HSE06 ΔSCF on r2SCAN+rVV10 geometries gives a surface O atom (bonded to Si, and to Si of the adsorbate; 0.5 Å below the adsorbate-free surface's top heavy atom; one of 3 alike) beside the adsorbed product of the step O-H* + (O)2SiCl2* → (O)3SiCl* + HCl (earlier: SiCl4 binds at O-H and loses Cl as HCl, then the grafted group loses Cl as HCl to another O-H) on amorphous SiO$_2$ with 4.1 OH groups/nm² (at a coverage of 0.69/nm²) (remark: its lab check passed, but had no case like this; one small patch, and a learned potential made the glass; the surface is metastable, as it has a lower form; the product may have lower forms) an E$_B$(O 1s) (adsorbate-free surface E$_{vac}$ = 0, calibrated to one experimental line) of 538.28 eV and an O 1s binding energy shift relative to the substrate peak of 0.11 eV.

r2SCAN-D4//ωB97X-D3(BJ) predicts that the gas-phase dissociative ionization e⁻ + Sb(vinyl)Cl2 → SbCl2 + C2H3⁺ + 2 e⁻ (remark: not checked against measurements) has a thermodynamic energy threshold E$_{thr}$ at 0 K of 11.35 eV.

HSE06//r2SCAN+rVV10 gives the removal of one surface atom as InCl3(g) on InP(110) slab with 8.2 HCl per nm² adsorbed on its originally bare surface (1.47 nm² surface cell) (remark: not checked against measurements; a rebuilt layer, which a real surface needn't reach; an upper bound) an energy required for removal at the least strongly held site found, any ligands being taken from the surface of 1.57 eV.

r2SCAN meta-GGA predicts that interstitial F at the Frank partial of interstitial type in cubic elemental silicon (Fd-3m) (Burgers vector 1/3⟨111⟩, line along ⟨110⟩, fault plane (111), core structure: 5/7 ring, with every atom fourfold, one defect per 15.4 Å of line) has a d$_{NN}$(F), bulk, q = +1 of 1.75 Å and a Löwdin partial charge of F in the bulk for the +1 charge state of -0.41 e.

transition-state theory on HSE06-D3(BJ)//r2SCAN+rVV10 gives the reaction BuPO3H2 → PC4H10O3* + H* (BuPO3H2 = butylphosphonic acid) on amorphous HfO2 with 6.7 OH per nm² (1.19 nm² cell, gas at 10 Pa) (remark: r2SCAN+rVV10 missed its lab check on sticking probabilities; no saddle was found; one patch of a glass that a learned potential made; the product can fall back, so it assumes a further step that takes 1 s) a log10 of the net turnover frequency in s⁻¹ at 150 °C, neglecting competing reactions of 4.3, a log10 of the net turnover frequency in s⁻¹ at 250 °C, neglecting competing reactions of 4.3, a log10 of the net turnover frequency in s⁻¹ at 350 °C, neglecting competing reactions of 2.5 and a log10 of the net turnover frequency in s⁻¹ at 450 °C, neglecting competing reactions of -0.3.

B2GP-PLYP-D3(BJ)//ωB97X-D3(BJ) predicts that the gas-phase ion-pair dissociation e⁻ + SiHCl$_2$ → SiHCl⁺ + Cl⁻ + e⁻ (remark: not checked against measurements) has a thermodynamic energy threshold E$_{thr}$ at 0 K of 8.87 eV.

LAK on r2SCAN geometries predicts that a Ga atom (bonded to 4 O; 3.82 Å from the defect) at interstitial H (charge +1; as a hydroxyl; nearest metals Ga at 2.4 Å, Zn at 2.6 Å, Ga at 2.6 Å, In at 2.7 Å and In at 2.7 Å) in InGaZnO$_4$ quenched into the amorphous state at 270 K ps⁻¹ (remark: such values missed their lab check; a learned potential made the glass) has a nuclear quadrupole coupling constant C_Q of ⁷¹Ga of 15.5 MHz.

RPBE//r2SCAN+rVV10 gives the etch step (*N)3Si(NH2) + HF(g) + H2O(g) → (*N)2SiF(NH2) + *NH + H2O(g) (HF breaking the Si-N back bond, with H2O as the proton's relay) on a-Si$_3$N$_4$ with 4.3 NH$_2$/nm² and 4.3 NH/nm² (scission of the 1.77 Å bond at the Si with starting Si-N bonds of 1.72, 1.75, 1.77 and 1.77 Å, in-plane cell area 1.16 nm²) (remark: r2SCAN+rVV10 missed its lab check on barriers; a lower path may exist; its edge-sharing tetrahedra may be unusually reactive; one patch of a glass that a learned potential made; one site of one small amorphous model; the surface is metastable, as it has a lower form) a barrier height ΔE‡ above the adsorbed pre-reaction complex of 1.78 eV, a TS energy relative to isolated reactants of 1.11 eV and an E$_a$,rev (from adsorbed products) of 1.77 eV.

RPBE//rev-vdW-DF2 predicts that the reaction CFO* → CF* + O* on Rh(211) (remark: not checked against measurements) has a ΔE$_r$ (each adsorbed species calculated separately) of 0.05 eV.

scalar-relativistic r2SCAN gives a single gas-phase pair of neutral I and Ta atoms (lowest state identified, negative values mean the tantalum end is negative) a dipole moment function μ(R) at R = 1.5 Å of 0.46 D, a dipole moment function μ(R) at R = 1.6 Å of 0.62 D, a dipole moment function μ(R) at R = 1.8 Å of 0.53 D, a dipole moment function μ(R) at R = 2 Å of 0.32 D, a dipole moment function μ(R) at R = 2.2 Å of 1.21 D and a dipole moment function μ(R) at R = 2.4 Å of 1.78 D.

RPBE//rev-vdW-DF2 gives CH$_2$CN dissociation into CH$_2$ and CN on the Ni-terminated (100) surface of δ-Ni$_2$Si (lattice axes b < a < c) an activation barrier relative to the adsorbed reactant of 1.21 eV.

r2SCAN meta-GGA gives an O atom (bonded to 3 In and 1 Ga; 2.61 Å from the defect) at an O vacancy (charge 0; the missing O was bonded to 3 In; nearest metals In at 1.8 Å, In at 2.0 Å, In at 2.6 Å, Ga at 3.4 Å and Ga at 4.0 Å) in amorphous In-Ga-Zn-O (In:Ga:Zn = 1:2:1) (remark: not checked against measurements; a learned potential made the glass; includes a lasting rearrangement of the glass; with the core hole its sign may differ) a ΔE$_B$(O 1s, initial state) with respect to the pristine-film O average of 0.27 eV and an initial-state ΔBE(O 1s) vs. the same atom without the defect of 0.35 eV.

r2SCAN meta-GGA predicts that Nb migration by the vacancy mechanism in Nb2N (P-31m) (self-diffusion) has a ground-state relaxation volume of -3.9 Å^3 and a relaxation volume at the saddle point of -1.2 Å^3.

LAK + Landauer transport gives the Si-doped (10-13)[1-210] symmetric tilt grain boundary in hcp Ru (sitting substitutionally on Ru positions, solute excess counted as 2.25 solute atoms per nm²) (remark: the same calculation in r2SCAN missed its lab check on pure metals' clean boundaries; may not be converged) a solute-induced increase in specific grain boundary resistance of 0.152 fΩ m², a resistance-area product of 0.470 fΩ m², a mean reflection coefficient for electrons of 45.3 % and an areal Landauer conductance of 0.9639 ×10¹⁵ S/m².

LAK on r2SCAN geometries gives an O atom (bonded to 3 Ga and 1 Zn at 1.91 to 2.11 Å) in amorphous In-Ga-Zn-O (In:Ga:Zn = 2:3:1) (pristine structure from quench run 1) (remark: such values missed their lab check; a learned potential made the glass) a ¹⁷O quadrupolar coupling constant C_Q of 2.37 MHz.

rev-vdW-DF2 gives the reaction Ir(EtCp)* → Ir* + (EtCp)* on Ir(211) (remark: the saddle has no imaginary mode on a rigid slab; the barrier may be too low, as DFT didn't follow the whole path; a much lower path may exist) a TS Ir···C distance (bond cleavage) of 2.45 Å, a Q$_{ads}$^TS (Bader, net) of -0.15 e and a zero-point energy correction to the forward activation energy of -0.13 eV.

optB88-vdW//rev-vdW-DF2 predicts that the reaction Al(N(CH3)2)(CH3)* → Al(N(CH3)2)* + CH3* on W(110) (remark: the same calculation in rev-vdW-DF2 missed its lab check) has an activation barrier relative to the adsorbed reactant of 0.64 eV.

harmonic transition-state theory on r2SCAN+rVV10//rev-vdW-DF2 predicts that the reaction MoH2(Cp)* → MoH2* + (Cp)* on Mo(111) (remark: the same calculation in rev-vdW-DF2 missed its lab check on barriers) has a log10 of the forward rate coefficient in s⁻¹ at 200 °C of 4.4, a log10 of the forward rate coefficient in s⁻¹ at 300 °C of 5.9, a log10 of the forward rate coefficient in s⁻¹ at 400 °C of 6.9 and a log10 k$_b$ (s⁻¹ per site, unit coverages) at 300 °C of 6.2.

r2SCAN+rVV10 predicts that Ca-doped monoclinic HfO$_2$ (P21/c) with Ca on 3.12% of cation sites and charge-compensating vacancies on 1.56% of O sites (film constrained in plane to the (111) net of the polar phase, biaxially strained by -1%, own lowest-energy orientation, alloy modeled by one Hf$_{31}$CaO$_{63}$ SQS) (remark: the monoclinic phase is strongly distorted) has an effective coordination number around Ca of 5.7, a mean bond distance of Ca to its bonded neighbours of 2.265 Å, an effective coordination number around Hf of 6.3, a mean bond distance of Hf to its bonded neighbours of 2.110 Å, an effective coordination number around O of 3.2 and a mean bond distance of O to its bonded neighbours of 2.116 Å.

RPBE//r2SCAN+rVV10 predicts that the reaction NH3(g) + CH3* → NH2* + CH4(g) (exchange with a surface group; the molecule's H atom bonds to the surface group's C atom, and the rest of the molecule stays on the surface) at a surface Al atom next to N on otherwise clean (10-10)-oriented GaN surface (H* on an N next to the site, 1.32 nm² cell) (remark: not checked against measurements) has a ΔE‡ (from the adsorbed state) of 1.32 eV, an E$_{TS}$ relative to separated reactants of 0.29 eV and an E$_a$,rev (from adsorbed products) of 1.00 eV.

r2SCAN+rVV10 predicts that Ag/h-BN free-standing monolayer with a pentagon-heptagon grain boundary, tilt angle 21.8°, homoelemental N-N bonds (one Ag atom) (remark: not checked against measurements) has a through-sheet diffusion barrier from above, starting at the landing site of 4.81 eV and an activation energy for passing through the sheet from below, starting from the landing site of 4.79 eV.

rev-vdW-DF2 predicts that the elementary step Ta(CH$_3$)F$_4$(ads) + H(ads) → TaF$_4$(ads) + CH$_4$(ads) on the Al-terminated (110) surface of Al$_3$Ta has a TS Ta···C distance (bond cleavage) of 2.43 Å, a d$_{TS}$(C-H), forming bond of 1.33 Å, a magnitude of the TS imaginary frequency with the slab atoms held fixed of 578 cm-1, a Q$_{ads}$^TS (Bader, net) of -1.82 e and a zero-point energy correction to the forward activation energy of 0.04 eV.

DFT-LDA predicts that polar orthorhombic (Pca21) Hf0.5Zr0.5O2 with Al on 12.5% of the cation sites, Ce on 6.25% of the cation sites and compensating vacancies on 3.12% of the O sites (stress-free, one quasi-random Hf13Zr13Al4Ce2O62 cell) (remark: not checked against measurements) has a mean high-frequency relative permittivity of 5.28.

r2SCAN + Boltzmann transport with a constant mean free path gives CsCl-type ScAg (r²SCAN geometry) (remark: this method missed its lab check) an ordinary low-field Hall coefficient R$_H$ at 295 K (negative for electrons) of 0.524 ×10⁻¹⁰ m³/C.